formula  symmetry  case  functional  remark  result
ligand-exchange equilibrium [TaO(OH)4(H2O)]⁻ + H2O2 ⇌ [Ta(O2)(OH)4(H2O)]⁻ + H2O in water  -  ligand, in any protonation state: peroxide  ωB97M-V/SMD//B3LYP-D4 with 12 explicit outer waters  not checked against measurements, and ωB97M-V/SMD's mean absolute error on binding constants is 1.8 log units  log_10 K (25 °C) 6.3; ΔrG° at 25 °C -36.2 kJ/mol
NiCl2(10-14) with an extra NiCl2 formula unit  -  reaction Ni(acac)* + Cl* + Hacac(g) → Ni(acac)2* + HCl(g) at the added Ni atom (originally bonded to 4 Cl), 1.44 nm² slab cell  HSE06-D3(BJ)//r2SCAN+rVV10  not checked against measurements  energy of reaction for ligand uptake -0.09 eV
polar o-phase (Pca21) HfO2 (110) film with 8 layers of metal ions and vacuum on both sides  -  top and bottom surfaces each with 1 adsorbed HF per 36 Å² cell, polar direction c  r2SCAN+rVV10  not checked against measurements; sensitive to the arrangement of H; the k-mesh can miss a band edge  Eea relative to the bulk conduction-band edge (mean of both sides) 2.64 eV
the fourth transition state in the aqueous cleavage of the Ge-O bond of Ge(OH)F2-OGe(OH)3 (a cluster model of GeO2) by water  -  3 further explicit waters, in pure water, associative path; at this point: H transfer  B3LYP-D4/C-PCM  -  Ge-O bond distance (bond to the leaving group) 1.953 Å; magnitude of the unstable-mode frequency 511 cm^-1
bare (100)-oriented copper surface  -  C atom (in C2H6N; bonded to 3 H and N; one of 2 alike) of the adsorbed product of the step SiMe3(NMe2) → SiMe3* + NMe2*, surface concentration Γ = 0.99 nm⁻²  PBEsol ΔSCF on r2SCAN+rVV10 geometries  its lab check passed, but had no case like this; the product may have lower forms  carbon 1s electron binding energy below the Fermi level after calibration against a single experimental peak 284.95 eV
BAs  F-43m  (111) intrinsic stacking fault, n-type, carrier concentration 10×10²⁰ cm⁻³  r²SCAN  not checked against measurements  planar fault energy 73.8 mJ/m²
tungsten silicide W5Si3  I4/mcm  point defect Vac_Si  r²SCAN  this method missed its lab check on diffusion in compounds  effective E_f of the defect in stoichiometric material at 300 °C 0.74 eV
substitutional Ti at a top-layer Al site of the Al-terminated Al3Ta(110) surface  -  -  r2SCAN+rVV10 on rescaled rev-vdW-DF2 geometries  the same calculation in rev-vdW-DF2 missed its lab check on pure metals  ΔE_sub (Ti from Ti(s), Al to Al(s)) 1.18 eV; segregation energy ΔE_seg referenced to a like site 5.3 Å beneath the surface (negative values favour this site) 0.51 eV
gas-phase reaction Mo(PF3)6 → Mo(PF3)5 + PF3  -  -  a collision-limit estimate on ωB97M(2)//PBE0-D3(BJ) with Lindemann falloff  not checked against measurements  log10 of the upper-bound rate coefficient in s⁻¹ (300 °C, 100 Pa N2 buffer gas) 3.6
amorphous In-Ga-O with In:Ga = 1:1  -  O atom (bonded to 2 In and 2 Ga; 2.81 Å from the defect) at an O vacancy holding two H (charge +2; as one H on metal and a hydroxyl; the missing O was bonded to 1 In and 2 Ga; nearest metals Ga at 1.6 Å, In at 2.1 Å, Ga at 2.7 Å, Ga at 3.0 Å and In at 3.2 Å)  r²SCAN  not checked against measurements; a learned potential made the glass; without the cell's charged background, about 0.2 eV higher per unit of positive charge; with the core hole its sign may differ  O 1s XPS binding energy shift (initial-state approximation) referenced to the mean of all O sites in the defect-free film 0.01 eV; initial-state chemical shift of the O 1s XPS binding energy from the same atom's defect-free value 0.18 eV
amorphous In-Ga-Zn oxide (In:Ga:Zn = 1:1:2)  -  O atom (bonded to 1 Ga and 2 Zn; 3.96 Å from the defect) at an O vacancy holding one H (charge +1; as H on metal; the missing O was bonded to 1 In, 1 Ga and 2 Zn; nearest metals In at 2.0 Å, Zn at 2.3 Å, Zn at 2.4 Å, Ga at 2.7 Å and Zn at 3.5 Å)  r²SCAN  such values missed their lab check; a learned potential made the glass; includes a lasting rearrangement of the glass  ¹⁷O quadrupole coupling constant (C_Q) 4.85 MHz; η (EFG) 0.34
an isolated pair of neutral P and Mo atoms  -  lowest electronic state found, relative to the separate atoms  scalar-relativistic CCSD(T)  not checked against measurements  interaction energy at a separation of 1.2 Å 43.29 eV; interaction energy at a separation of 1.3 Å 27.14 eV; interaction energy at a separation of 1.4 Å 16.11 eV; interaction energy at a separation of 1.5 Å 8.752 eV; interaction energy at a separation of 1.6 Å 3.889 eV; interaction energy at a separation of 1.8 Å -1.170 eV